* Li2Ge4Sb5As in Cm, No. 8: r²SCAN electronic density of states near the Fermi level (within about 0.4 eV) 0.103 states/eV per atom
* Ge5C in P21, No. 4, +4.5% strain along [010], no Poisson relaxation: AM05 electronic density of states near the Fermi level (within about 0.4 eV) 0.261 states/eV per atom